Relaxed structures from a DFT study of these cases:
- tetrakis(dimethylamido)hafnium adsorbed on a full inhibitor layer of aniline (bound by aniline → C6H6N* + H*; 3.6 per nm²) on bare CoSi2(111), ending in a Si-Co-Si trilayer
- the reaction Hf(NMe2)4 → Hf(NMe2)3* + NMe2* (Hf(NMe2)4 = tetrakis(dimethylamido)hafnium) at a full inhibitor layer of aniline (bound by aniline → C6H6N* + H*; 3.6 per nm²) on bare CoSi2(111), ending in a Si-Co-Si trilayer
- the reaction Hf(NMe2)4 → C8H23HfN4* + H* (by C-H scission; Hf(NMe2)4 = tetrakis(dimethylamido)hafnium) at a full inhibitor layer of aniline (bound by aniline → C6H6N* + H*; 3.6 per nm²) on bare CoSi2(111), ending in a Si-Co-Si trilayer
- the reaction [C6H5N]H* + Hf(NMe2)4 → [C6H5N]Hf(NMe2)3* + HNMe2 (Hf(NMe2)4 = tetrakis(dimethylamido)hafnium) at a full inhibitor layer of aniline (bound by aniline → C6H6N* + H*; 3.6 per nm²) on bare CoSi2(111), ending in a Si-Co-Si trilayer
- tetrakis(dimethylamido)hafnium adsorbed on a full inhibitor layer of aniline (bound by aniline → C6H6N* + H*; 3.6 per nm²), less one molecule per cell, on bare CoSi2(111), ending in a Si-Co-Si trilayer
- the reaction [C6H5N]H* + Hf(NMe2)4 → [C6H5N]Hf(NMe2)3* + HNMe2 (Hf(NMe2)4 = tetrakis(dimethylamido)hafnium) at a full inhibitor layer of aniline (bound by aniline → C6H6N* + H*; 3.6 per nm²), less one molecule per cell, on bare CoSi2(111), ending in a Si-Co-Si trilayer
- the reaction Hf(NMe2)4 → C8H23HfN4* + H* (by C-H scission; Hf(NMe2)4 = tetrakis(dimethylamido)hafnium) at a full inhibitor layer of aniline (bound by aniline → C6H6N* + H*; 3.6 per nm²), less one molecule per cell, on bare CoSi2(111), ending in a Si-Co-Si trilayer
- the reaction Hf(NMe2)4 → Hf(NMe2)3* + NMe2* (Hf(NMe2)4 = tetrakis(dimethylamido)hafnium) at a full inhibitor layer of aniline (bound by aniline → C6H6N* + H*; 3.6 per nm²), less one molecule per cell, on bare CoSi2(111), ending in a Si-Co-Si trilayer

They can include metastable forms and reference structures, such as a clean host or a free molecule. Learned potentials proposed many of the starting structures, and made any amorphous part.

A slab (C18Co27H21N3Si54), relaxed in r2SCAN+rVV10 with the first 27 atoms held:
123
Lattice="11.2586 0 0 -5.6293 9.7502 0 0 0 27.5" pbc="T T F"
Si 0 0 6
Si 3.753 0 6
Si 7.506 0 6
Si -1.876 3.25 6
Si 1.876 3.25 6
Si 5.629 3.25 6
Si -3.753 6.5 6
Si 0 6.5 6
Si 3.753 6.5 6
Co 0 2.167 6.766
Co 3.753 2.167 6.766
Co 7.506 2.167 6.766
Co -1.876 5.417 6.766
Co 1.876 5.417 6.766
Co 5.629 5.417 6.766
Co -3.753 8.667 6.766
Co 0 8.667 6.766
Co 3.753 8.667 6.766
Si 1.876 1.083 7.532
Si 5.629 1.083 7.532
Si 9.382 1.083 7.532
Si 0 4.333 7.532
Si 3.753 4.333 7.532
Si 7.506 4.333 7.532
Si -1.876 7.583 7.532
Si 1.876 7.583 7.532
Si 5.629 7.583 7.532
Si 7.494 2.145 9.039
Si 3.756 2.178 9.04
Si -1.875 5.437 9.043
Si 1.892 5.421 9.031
Si 5.626 5.425 9.031
Si -3.762 8.67 9.035
Si 0.02 8.668 9.034
Si 3.756 8.664 9.026
Si 0.023 2.154 9.05
Co 9.397 1.074 9.838
Co 0.01 4.331 9.828
Co 7.497 4.328 9.814
Co -1.87 7.615 9.842
Co 1.898 7.582 9.843
Co 1.9 1.074 9.88
Co 5.609 1.07 9.878
Co 3.766 4.349 9.862
Co 5.614 7.578 9.856
Si -1.87 3.245 10.55
Si 1.882 3.248 10.621
Si 5.63 3.246 10.636
Si -3.75 6.504 10.587
Si 0.008 6.508 10.607
Si -5.621 9.747 10.637
Si 1.885 9.749 10.628
Si 3.751 6.507 10.679
Si -1.879 9.748 10.719
Si 9.448 1.059 12.128
Si 0 4.339 12.114
Si 7.544 4.297 12.068
Si 3.799 4.39 12.122
Si 5.617 7.54 12.13
Si -1.849 7.6 12.117
Si 1.907 7.595 12.116
Si 1.879 1.113 12.162
Si 5.612 1.069 12.163
Co -1.853 3.238 12.831
Co 7.504 0.017 12.925
Co 1.893 3.29 12.939
Co 0 6.51 12.904
Co 7.522 6.464 12.873
Co 5.64 3.256 12.986
Co -5.604 9.71 12.98
Co 3.738 6.505 13.109
Co -1.899 9.72 13.152
Si 3.762 2.235 13.531
Si 7.56 2.174 13.505
Si -1.879 5.399 13.508
Si 1.803 5.448 13.511
Si -3.766 8.557 13.496
Si 5.74 5.399 13.578
Si 0.044 8.616 13.569
Si 3.7 8.726 13.55
Si -0.016 2.16 13.704
H 6.233 2.996 14.41
H 1.932 3.928 14.395
H -5.013 9.303 14.406
N 3.462 1.122 14.914
N 4.6 5.82 14.894
H 2.456 1.141 15.083
H 4.051 5.004 15.158
H 6.101 0.764 15.446
H -0.036 4.664 15.357
N -0.054 1.967 15.463
H -0.267 1.017 15.744
H 6.843 6.886 15.929
C 4.708 6.701 16.017
C 4.106 1.083 16.184
C 5.48 0.919 16.319
C -0.058 4.244 16.353
H 2.589 6.655 16.363
C 5.939 7.184 16.447
C -0.106 2.857 16.528
C 3.544 7.033 16.713
H 2.249 1.419 17.219
C 3.318 1.263 17.323
H -0.053 6.169 17.274
C -0.076 5.098 17.448
C 6.061 0.942 17.58
C 6 8.026 17.555
H 7.135 0.824 17.665
C -0.192 2.357 17.838
C 3.616 7.847 17.833
H -4.295 8.4 17.884
H -0.247 1.284 17.986
C 4.843 8.355 18.252
H 2.709 8.087 18.374
C 3.905 1.28 18.58
C 5.28 1.122 18.716
C -0.144 4.596 18.741
C -0.209 3.217 18.924
H 4.897 8.988 19.13
H 3.282 1.434 19.453
H -0.16 5.263 19.593
H 5.74 1.148 19.696
H -0.278 2.805 19.925

A slab (C26Co27H45HfN7Si54), relaxed in r2SCAN+rVV10 with the first 27 atoms held:
160
Lattice="11.2586 0 0 -5.6293 9.7502 0 0 0 30" pbc="T T F"
Si 0 0 6
Si 3.753 0 6
Si 7.506 0 6
Si -1.876 3.25 6
Si 1.876 3.25 6
Si 5.629 3.25 6
Si -3.753 6.5 6
Si 0 6.5 6
Si 3.753 6.5 6
Co 0 2.167 6.766
Co 3.753 2.167 6.766
Co 7.506 2.167 6.766
Co -1.876 5.417 6.766
Co 1.876 5.417 6.766
Co 5.629 5.417 6.766
Co -3.753 8.667 6.766
Co 0 8.667 6.766
Co 3.753 8.667 6.766
Si 1.876 1.083 7.532
Si 5.629 1.083 7.532
Si 9.382 1.083 7.532
Si 0 4.333 7.532
Si 3.753 4.333 7.532
Si 7.506 4.333 7.532
Si -1.876 7.583 7.532
Si 1.876 7.583 7.532
Si 5.629 7.583 7.532
Si 0.017 2.156 9.04
Si 3.751 2.176 9.034
Si 7.5 2.152 9.036
Si -1.875 5.426 9.034
Si 1.89 5.419 9.029
Si 5.633 5.423 9.028
Si -3.761 8.672 9.032
Si 0.005 8.667 9.035
Si 3.763 8.66 9.026
Co 9.398 1.071 9.836
Co 0.011 4.329 9.823
Co 7.501 4.328 9.833
Co 1.892 7.583 9.841
Co 1.891 1.081 9.877
Co 5.607 1.078 9.871
Co 3.766 4.348 9.865
Co -1.884 7.601 9.852
Co 5.625 7.578 9.874
Si 0.007 0.003 10.642
Si 7.511 0.006 10.622
Si -1.867 3.241 10.593
Si 5.632 3.247 10.646
Si 1.88 3.254 10.63
Si 0.005 6.498 10.602
Si 7.505 6.489 10.63
Si 3.751 6.508 10.667
Si -1.883 9.748 10.701
Si 1.867 1.118 12.15
Si 5.608 1.081 12.148
Si 9.438 1.082 12.118
Si 0.03 4.299 12.095
Si 7.55 4.285 12.086
Si 3.794 4.382 12.12
Si 5.622 7.534 12.141
Si -1.859 7.586 12.111
Si 1.897 7.59 12.108
Co 7.495 0.022 12.922
Co -1.845 3.24 12.891
Co -0.016 6.509 12.904
Co 5.636 3.249 13.015
Co 1.904 3.284 12.98
Co 7.508 6.456 12.996
Co 5.639 9.731 13.001
Co 3.73 6.522 13.086
Co -1.909 9.713 13.119
Si -3.779 8.6 13.443
Si 7.568 2.157 13.537
Si -1.825 5.371 13.49
Si 1.789 5.461 13.48
Si 0.053 8.633 13.523
Si 3.684 8.74 13.527
Si 3.758 2.246 13.565
Si 5.673 5.387 13.566
Si -0.019 2.181 13.751
H 6.232 2.951 14.428
H 2.371 3.281 14.429
H -3.134 6.092 14.394
H -4.986 9.294 14.414
N 3.563 1.036 14.893
N 4.585 5.859 14.927
H 2.58 1.015 15.163
H 3.935 5.119 15.18
N 0.111 1.939 15.533
H 0.068 4.607 15.473
H -0.014 0.976 15.822
H 6.837 6.902 15.914
H -1.336 8.469 15.948
H 8.801 3.922 15.963
C 4.703 6.798 15.986
C 4.369 0.849 16.06
H -1.827 6.077 16.213
H 2.581 6.944 16.245
H 4.599 2.948 16.414
H 7.084 4.062 16.389
C 0.407 4.182 16.411
C 5.946 7.26 16.413
C -0.978 9.315 16.524
C 0.452 2.784 16.56
C 3.547 7.27 16.617
C 4.833 1.951 16.773
C 8.095 3.953 16.798
C -2.216 6.075 17.232
H 8.143 3.004 17.333
H 0.732 6.093 17.292
C 6.031 8.197 17.44
C 0.772 5.02 17.455
N -2.887 5.071 17.702
C 3.638 8.187 17.652
H -4.248 8.558 17.744
C -0.226 9.139 17.679
C 0.889 2.278 17.802
H 0.963 1.203 17.929
C 5.579 1.77 17.931
H -2.042 6.94 17.863
H 0.012 8.136 18.018
H 2.73 8.562 18.109
C 4.881 8.664 18.066
C 5.871 0.49 18.387
H 5.926 2.639 18.479
C 1.194 4.512 18.681
H 4.286 4.504 18.734
H 5.352 5.919 18.7
C 1.251 3.127 18.836
H 4.946 9.401 18.859
H 6.459 0.352 19.289
C 4.891 5.173 19.362
H 8.141 2.353 19.51
H 1.497 5.174 19.484
H 9.878 2.148 19.763
H 1.605 2.7 19.77
Hf 7.788 5.054 19.807
H -1.709 8.283 19.941
H 4.203 5.711 20.028
N 5.901 4.438 20.113
H -1.164 6.616 20.183
C 8.943 2.446 20.256
H 4.706 2.724 20.419
H -4.092 8.84 20.373
N -3.232 6.919 20.503
C -1.856 7.385 20.556
N 9.019 3.805 20.774
H 6.063 7.548 20.872
C 5.319 3.44 20.984
C -4.172 7.916 20.964
H 8.717 1.723 21.053
H -0.225 3.712 21.385
H 6.102 2.887 21.508
H -1.549 7.626 21.584
H 4.668 3.907 21.737
C -1.218 3.955 21.784
H -3.992 8.18 22.015
H -1.198 4.981 22.156
H -1.407 3.291 22.64

A slab (C26Co27H45HfN7Si54), relaxed in r2SCAN+rVV10 with the first 27 atoms held:
160
Lattice="11.2586 0 0 -5.6293 9.7502 0 0 0 30" pbc="T T F"
Si 0 0 6
Si 3.753 0 6
Si 7.506 0 6
Si -1.876 3.25 6
Si 1.876 3.25 6
Si 5.629 3.25 6
Si -3.753 6.5 6
Si 0 6.5 6
Si 3.753 6.5 6
Co 0 2.167 6.766
Co 3.753 2.167 6.766
Co 7.506 2.167 6.766
Co -1.876 5.417 6.766
Co 1.876 5.417 6.766
Co 5.629 5.417 6.766
Co -3.753 8.667 6.766
Co 0 8.667 6.766
Co 3.753 8.667 6.766
Si 1.876 1.083 7.532
Si 5.629 1.083 7.532
Si 9.382 1.083 7.532
Si 0 4.333 7.532
Si 3.753 4.333 7.532
Si 7.506 4.333 7.532
Si -1.876 7.583 7.532
Si 1.876 7.583 7.532
Si 5.629 7.583 7.532
Si 0.017 2.156 9.038
Si 3.756 2.178 9.034
Si 7.501 2.157 9.037
Si -1.875 5.428 9.032
Si 1.889 5.417 9.025
Si 5.634 5.423 9.027
Si -3.763 8.668 9.032
Si 0.006 8.668 9.035
Si 3.761 8.664 9.026
Co 9.398 1.076 9.839
Co 0.01 4.326 9.824
Co 7.503 4.333 9.838
Co 1.894 7.582 9.839
Co 1.896 1.08 9.875
Co 5.61 1.079 9.875
Co 3.768 4.346 9.865
Co -1.884 7.603 9.853
Co 5.62 7.577 9.874
Si 0.007 0.003 10.634
Si 7.514 0.004 10.62
Si -1.87 3.244 10.598
Si 5.636 3.248 10.649
Si 1.881 3.252 10.623
Si 0.005 6.498 10.599
Si 7.503 6.495 10.635
Si 3.749 6.506 10.669
Si -1.879 9.748 10.698
Si 1.878 1.125 12.146
Si 9.435 1.085 12.122
Si 0.006 4.315 12.088
Si 7.543 4.307 12.093
Si 3.788 4.38 12.118
Si 5.614 7.536 12.146
Si -1.853 7.585 12.11
Si 1.901 7.595 12.103
Si 5.614 1.078 12.152
Co 7.5 0.016 12.922
Co -1.867 3.258 12.898
Co -0.011 6.499 12.899
Co 1.893 3.276 12.964
Co 5.639 3.255 13.02
Co 7.509 6.475 13.002
Co -5.613 9.733 12.98
Co 3.72 6.504 13.095
Co -1.897 9.715 13.138
Si -3.773 8.614 13.433
Si 3.769 2.226 13.532
Si 7.555 2.154 13.525
Si -1.825 5.388 13.534
Si 1.791 5.444 13.475
Si 0.046 8.612 13.514
Si 3.689 8.728 13.535
Si 5.677 5.402 13.569
Si -0.033 2.178 13.69
H 6.207 2.936 14.448
H 1.962 3.926 14.404
H -3.094 6.241 14.394
H -4.967 9.346 14.398
N 3.452 1.075 14.911
N 4.521 5.757 14.912
H 2.444 1.146 15.049
H 3.97 4.923 15.106
N -0.087 1.945 15.485
H 0.092 4.639 15.462
H 5.918 0.116 15.599
H -0.293 0.983 15.732
H 7.692 4.512 15.673
H 6.444 7.435 15.725
C 4.488 6.62 16.029
C 4.039 0.98 16.199
C 5.552 7.466 16.338
C 5.301 0.44 16.43
H 8.206 2.216 16.41
C 0.099 4.176 16.441
C -0.037 2.775 16.561
C 8.219 4.799 16.582
H 2.535 5.947 16.614
H -2.673 5.819 16.669
C 3.358 6.612 16.855
H 2.321 1.89 17.12
C 3.292 1.44 17.292
H 6.757 2.656 17.343
C 7.847 2.63 17.36
H 0.263 6.05 17.438
C 5.455 8.334 17.417
N 8.376 3.976 17.557
C 0.183 4.973 17.566
H -4.962 8.984 17.637
C 5.778 0.313 17.729
C -0.091 2.228 17.864
C 3.28 7.467 17.941
H 1.128 9.618 17.878
H -0.202 1.157 17.972
H 6.14 5.227 18.018
H 8.169 1.978 18.172
C 4.322 8.35 18.223
H -2.592 8.096 18.271
C 3.789 1.338 18.584
H 2.396 7.445 18.571
H 5.047 4.04 18.743
H -3.93 7.031 18.743
C 5.034 0.763 18.814
C 0.147 4.42 18.853
C 0.038 3.026 18.981
C 5.727 4.877 18.963
C -3.046 7.552 19.113
H 4.257 9.022 19.072
H 3.191 1.708 19.411
H 5.116 5.696 19.368
H -0.348 7.759 19.43
Hf -2.475 4.637 19.642
H 0.366 5.03 19.722
N -2.109 6.62 19.71
H 5.418 0.668 19.823
H -3.389 8.304 19.839
N 6.762 4.475 19.902
H 0.079 2.568 19.961
C -0.947 7.306 20.232
H 8.293 1.923 20.554
H -0.303 6.634 20.803
H 5.502 3.091 20.89
H -1.247 8.119 20.908
C 6.124 3.972 21.108
H 9.865 1.528 21.276
N -1.913 3.59 21.29
C 8.988 2.189 21.36
H 5.458 4.734 21.539
H 6.862 3.706 21.862
H 8.486 1.947 22.308
H -0.039 3.42 22.266
C -0.994 3.966 22.337
H -0.774 5.035 22.297
H -1.412 3.755 23.332

A slab (C18Co27H21N3Si54), relaxed in r2SCAN+rVV10 with the first 27 atoms held:
123
Lattice="11.2586 0 0 -5.6293 9.7502 0 0 0 27.5" pbc="T T F"
Si 0 0 6
Si 3.753 0 6
Si 7.506 0 6
Si -1.876 3.25 6
Si 1.876 3.25 6
Si 5.629 3.25 6
Si -3.753 6.5 6
Si 0 6.5 6
Si 3.753 6.5 6
Co 0 2.167 6.766
Co 3.753 2.167 6.766
Co 7.506 2.167 6.766
Co -1.876 5.417 6.766
Co 1.876 5.417 6.766
Co 5.629 5.417 6.766
Co -3.753 8.667 6.766
Co 0 8.667 6.766
Co 3.753 8.667 6.766
Si 1.876 1.083 7.532
Si 5.629 1.083 7.532
Si 9.382 1.083 7.532
Si 0 4.333 7.532
Si 3.753 4.333 7.532
Si 7.506 4.333 7.532
Si -1.876 7.583 7.532
Si 1.876 7.583 7.532
Si 5.629 7.583 7.532
Si 7.494 2.142 9.039
Si 0.023 2.155 9.048
Si 3.755 2.178 9.041
Si -1.872 5.434 9.043
Si 1.893 5.423 9.031
Si 5.624 5.425 9.033
Si -3.761 8.672 9.036
Si 0.021 8.667 9.033
Si 3.755 8.665 9.023
Co 9.397 1.074 9.839
Co 0.012 4.332 9.831
Co 7.495 4.326 9.814
Co -1.869 7.614 9.84
Co 1.899 7.583 9.844
Co 1.898 1.075 9.879
Co 5.608 1.069 9.878
Co 3.764 4.35 9.864
Co 5.612 7.58 9.853
Si -1.868 3.245 10.55
Si 7.515 0 10.631
Si 1.883 3.248 10.624
Si 5.628 3.243 10.634
Si -3.751 6.504 10.569
Si 0.009 6.509 10.608
Si -5.62 9.748 10.639
Si 3.751 6.507 10.679
Si -1.881 9.748 10.716
Si 9.448 1.061 12.129
Si 0.004 4.338 12.117
Si 7.544 4.292 12.068
Si 3.798 4.392 12.127
Si 5.62 7.544 12.124
Si -1.846 7.6 12.116
Si 1.905 7.597 12.117
Si 1.878 1.115 12.161
Si 5.607 1.067 12.164
Co -1.85 3.239 12.83
Co 7.502 0.019 12.93
Co 1.897 3.287 12.944
Co 0.004 6.511 12.906
Co 7.52 6.46 12.852
Co 5.64 3.249 12.987
Co -5.604 9.713 12.986
Co 3.741 6.515 13.109
Co -1.908 9.716 13.142
Si 3.765 2.232 13.546
Si 7.563 2.174 13.503
Si -1.878 5.402 13.5
Si 1.81 5.448 13.516
Si -3.77 8.549 13.495
Si 3.698 8.731 13.549
Si 5.734 5.393 13.555
Si 0.042 8.619 13.573
Si -0.014 2.163 13.705
H 6.241 3.023 14.409
H 1.931 3.924 14.399
H -5.014 9.302 14.411
N 3.443 1.101 14.911
N 4.641 5.859 14.89
H 2.436 1.126 15.07
H 4.076 5.07 15.194
H -0.044 4.681 15.342
H 6.096 0.922 15.447
N -0.064 1.983 15.465
H -0.278 1.035 15.754
H 7.007 6.485 15.982
C 4.876 6.737 16.002
C 4.072 0.937 16.174
C 5.455 0.88 16.318
C -0.061 4.266 16.34
H 2.783 7.146 16.263
C -0.105 2.88 16.525
C 6.166 6.96 16.473
C 3.784 7.323 16.644
H 2.18 0.915 17.197
H -0.047 6.199 17.247
C 3.259 0.855 17.306
C -0.073 5.128 17.428
C 6.016 0.746 17.581
C 6.365 7.783 17.578
H 7.096 0.717 17.673
C -0.182 2.391 17.839
C 3.989 8.125 17.758
H -3.885 7.949 17.94
H -0.237 1.318 17.996
C 5.28 8.36 18.227
H 3.136 8.563 18.263
C 3.828 0.717 18.565
C 5.21 0.663 18.71
C -0.131 4.636 18.726
C -0.191 3.258 18.919
H 5.436 8.976 19.105
H 3.184 0.663 19.435
H -0.137 5.311 19.573
H 5.652 0.562 19.693
H -0.247 2.854 19.924

A slab (C26Co27H45HfN7Si54), relaxed in r2SCAN+rVV10 with the first 27 atoms held:
160
Lattice="11.2586 0 0 -5.6293 9.7502 0 0 0 30" pbc="T T F"
Si 0 0 6
Si 3.753 0 6
Si 7.506 0 6
Si -1.876 3.25 6
Si 1.876 3.25 6
Si 5.629 3.25 6
Si -3.753 6.5 6
Si 0 6.5 6
Si 3.753 6.5 6
Co 0 2.167 6.766
Co 3.753 2.167 6.766
Co 7.506 2.167 6.766
Co -1.876 5.417 6.766
Co 1.876 5.417 6.766
Co 5.629 5.417 6.766
Co -3.753 8.667 6.766
Co 0 8.667 6.766
Co 3.753 8.667 6.766
Si 1.876 1.083 7.532
Si 5.629 1.083 7.532
Si 9.382 1.083 7.532
Si 0 4.333 7.532
Si 3.753 4.333 7.532
Si 7.506 4.333 7.532
Si -1.876 7.583 7.532
Si 1.876 7.583 7.532
Si 5.629 7.583 7.532
Si 7.51 2.143 9.036
Si 0.014 2.158 9.027
Si 3.757 2.179 9.034
Si -1.871 5.423 9.036
Si 1.873 5.414 9.027
Si 5.642 5.42 9.037
Si -3.766 8.672 9.03
Si 0.024 8.664 9.024
Si 3.757 8.689 9.024
Co -0.008 4.316 9.849
Co 7.518 4.313 9.842
Co -1.87 7.607 9.825
Co 1.901 7.583 9.848
Co 1.89 1.079 9.873
Co 5.618 1.066 9.857
Co 9.407 1.095 9.881
Co 3.76 4.355 9.859
Co 5.608 7.588 9.867
Si 7.521 0.003 10.63
Si 1.881 3.25 10.622
Si 5.632 3.239 10.615
Si -3.749 6.503 10.575
Si 0.004 6.5 10.593
Si 0.01 0.001 10.661
Si -1.873 3.246 10.679
Si 3.75 6.511 10.671
Si -1.874 9.742 10.67
Si 5.608 1.048 12.123
Si 1.916 1.078 12.123
Si -0.008 4.317 12.11
Si 7.549 4.281 12.107
Si 3.764 4.401 12.102
Si -1.856 7.61 12.088
Si 1.906 7.595 12.117
Si 5.61 7.573 12.138
Si 9.442 1.104 12.163
Co 7.517 0.013 12.949
Co -0.003 6.499 12.883
Co 7.499 6.47 12.855
Co 5.622 3.227 12.964
Co 1.894 3.27 12.967
Co 0.041 0.002 13.053
Co 9.362 3.278 13.133
Co 3.736 6.52 13.135
Co -1.89 9.709 13.113
Si 7.475 2.132 13.499
Si 3.758 2.212 13.5
Si 5.73 5.375 13.512
Si -1.888 5.498 13.47
Si 1.788 5.452 13.521
Si -3.757 8.54 13.51
Si 0.052 8.616 13.539
Si 3.721 8.718 13.544
Si 0.05 2.158 13.633
H 5.186 2.978 14.417
H 1.921 3.91 14.415
H -4.952 9.373 14.469
N 3.47 1.056 14.853
N -0.954 2.834 14.869
H 3.963 4.899 14.942
N 4.623 5.67 14.892
H 2.458 1.038 14.984
H -2.391 4.894 15.823
C -0.649 3.62 15.931
H 7.003 6.394 15.917
H 9.207 1.605 16.034
H -1.072 8.665 16.048
H 2.172 9.442 16.055
C 4.057 0.993 16.158
C 4.911 6.038 16.227
C -1.447 4.729 16.333
H 6.776 1.831 16.391
H 1.13 2.53 16.498
H 3.641 3.064 16.549
C 0.488 3.366 16.75
C 6.211 6.307 16.655
C -1.097 9.545 16.683
H 0.145 0.558 16.763
H 2.864 5.789 16.821
N 8.776 1.351 16.942
H 7.77 3.213 16.889
H 3.71 9.057 16.851
C 2.802 9.66 16.922
C 4.014 2.134 16.965
C 7.548 2.165 17.089
H 1.835 0.39 17.226
C 3.879 5.956 17.169
C -0.996 5.646 17.267
H -1.597 6.529 17.46
C 0.807 0.195 17.565
H -4.959 8.859 17.621
C 0.909 4.281 17.716
H 2.273 9.414 17.84
C 0.206 5.456 17.945
C 6.476 6.422 18.014
C -0.699 9.485 18.015
H 7.163 2.047 18.105
C 4.402 2.066 18.296
H 1.815 4.062 18.272
H -3.767 6.62 18.338
H -0.338 8.546 18.421
C 4.16 6.052 18.523
Hf 10.081 1.902 18.698
H 0.556 6.178 18.675
N 0.52 0.844 18.832
C 4.852 0.861 18.828
H 4.356 2.958 18.912
C 5.466 6.272 18.957
H 8.049 4.334 19.107
H 3.354 5.961 19.244
H 4.359 8.705 19.342
H 2.361 0.515 19.808
H -2.097 5.526 19.787
C 1.289 0.307 19.926
H 5.149 0.804 19.868
N -1.421 3.532 19.855
C -2.482 4.502 19.905
H 2.698 8.475 19.897
N 9.043 0.717 19.998
H 5.688 6.345 20.016
H -4.457 8.965 19.996
C 3.628 9.038 20.078
H 7.15 0.576 20.922
H 0.957 0.736 20.874
H 7.872 2.195 20.93
H 0.328 2.956 20.869
C -0.463 3.713 20.921
H 8.239 4.466 20.867
H 0.029 4.695 20.853
C 8.096 1.132 21.01
H 3.992 8.742 21.075
H -0.934 3.64 21.913
H 8.48 0.937 22.024

A slab (C24Co27H38HfN6Si54), relaxed in r2SCAN+rVV10 with the first 27 atoms held:
150
Lattice="11.2586 0 0 -5.6293 9.7502 0 0 0 30" pbc="T T F"
Si 0 0 6
Si 3.753 0 6
Si 7.506 0 6
Si -1.876 3.25 6
Si 1.876 3.25 6
Si 5.629 3.25 6
Si -3.753 6.5 6
Si 0 6.5 6
Si 3.753 6.5 6
Co 0 2.167 6.766
Co 3.753 2.167 6.766
Co 7.506 2.167 6.766
Co -1.876 5.417 6.766
Co 1.876 5.417 6.766
Co 5.629 5.417 6.766
Co -3.753 8.667 6.766
Co 0 8.667 6.766
Co 3.753 8.667 6.766
Si 1.876 1.083 7.532
Si 5.629 1.083 7.532
Si 9.382 1.083 7.532
Si 0 4.333 7.532
Si 3.753 4.333 7.532
Si 7.506 4.333 7.532
Si -1.876 7.583 7.532
Si 1.876 7.583 7.532
Si 5.629 7.583 7.532
Si 0.021 2.143 9.049
Si 7.498 2.139 9.04
Si 3.749 2.176 9.039
Si -1.874 5.437 9.045
Si 1.889 5.417 9.031
Si 5.627 5.439 9.037
Si -3.772 8.676 9.039
Si 0.015 8.662 9.032
Si 3.756 8.658 9.015
Co 9.4 1.056 9.835
Co 0.005 4.324 9.828
Co 7.504 4.332 9.817
Co -1.881 7.615 9.84
Co 1.899 7.573 9.835
Co 1.894 1.076 9.893
Co 5.608 1.064 9.861
Co 3.765 4.355 9.852
Co 5.61 7.596 9.884
Si 9.388 3.234 10.536
Si 5.632 3.239 10.61
Si 1.882 3.253 10.629
Si -3.754 6.506 10.596
Si 0.003 6.502 10.581
Si 1.879 9.742 10.618
Si 0.014 0.011 10.677
Si 3.746 0 10.717
Si 3.752 6.513 10.682
Si 5.619 1.053 12.136
Si 9.41 1.059 12.104
Si 0.024 4.292 12.135
Si 7.547 4.292 12.077
Si 3.822 4.393 12.094
Si -1.889 7.617 12.119
Si 1.881 7.567 12.099
Si 1.869 1.121 12.185
Si 5.594 7.582 12.166
Co -1.85 3.213 12.819
Co -0.041 6.502 12.859
Co 7.49 6.472 12.892
Co 1.876 9.738 12.919
Co 5.648 3.231 12.95
Co 1.943 3.318 12.957
Co 0.02 0.05 13.077
Co 3.718 6.51 13.132
Co -1.881 9.724 13.139
Si 7.551 2.143 13.48
Si 3.773 2.244 13.543
Si -1.886 5.401 13.48
Si 1.754 5.475 13.506
Si -3.773 8.574 13.511
Si 0.05 8.607 13.536
Si 3.714 8.714 13.549
Si 5.719 5.379 13.55
Si 0.025 2.244 13.826
H 6.195 2.948 14.39
H 2.44 3.332 14.395
H 4.952 9.521 14.472
N 4.508 5.674 14.846
N 3.62 1.081 14.904
H 4.001 4.792 14.927
H 2.634 1.033 15.164
N 0.059 2.511 15.577
H 8.91 1.159 15.926
H 8.89 3.562 15.872
C -0.245 3.823 16.044
H 3.183 7.678 16.035
H -4.737 9.179 16.005
C 4.373 1.085 16.132
H -0.726 8.765 16.051
C -1.584 4.24 16.185
C 4.687 6.166 16.183
H 1.797 4.374 16.428
H 3.964 3.16 16.497
C 0.762 4.695 16.494
H 6.196 4.702 16.606
H -3.112 8.775 16.573
C -0.691 9.673 16.642
C 3.895 7.186 16.691
C -1.895 5.463 16.773
H 7.989 0.039 16.929
C 8.441 1.042 16.905
C 4.412 2.253 16.891
H -2.932 5.762 16.878
C -4.156 8.908 16.896
H 7.606 1.759 16.966
C 5.59 5.503 17.016
C 0.443 5.913 17.088
C -0.885 6.297 17.227
H -4.522 7.929 17.226
H 1.243 6.549 17.45
Hf 0.075 1.72 17.547
H -1.145 7.228 17.713
N 1.334 0.167 17.924
C -0.137 9.671 17.917
N 9.41 1.234 17.96
C 3.999 7.535 18.033
C 4.967 2.248 18.163
H 0.29 8.758 18.315
C 5.683 5.852 18.357
H 3.383 8.335 18.421
C 5.491 1.075 18.688
H 4.967 3.161 18.747
H 2.53 2.555 18.894
C 4.881 6.866 18.871
H 6.392 5.337 18.996
N 0.476 2.916 19.145
H 2.115 4.265 19.132
H -2.61 9.347 19.062
C -3.692 9.499 19.171
C 8.857 1.097 19.285
H 8.319 0.145 19.42
C 1.859 3.232 19.428
H 8.13 1.894 19.502
H -1.452 3.652 19.531
H -4.123 8.548 19.52
H 5.901 1.061 19.689
H -0.163 4.852 19.685
H 1.777 0.499 19.947
C -0.421 3.798 19.857
H 4.953 7.143 19.916
H 9.646 1.147 20.039
H 2.085 3.135 20.502
H -0.376 3.622 20.943
